Simulation summary

sulvanite-type VCu3Te4, reaction: uptake_N2 / the RPA on a reaction (on r2SCAN's orbitals) / RPA energy released on N2 uptake 0.89 eV per molecule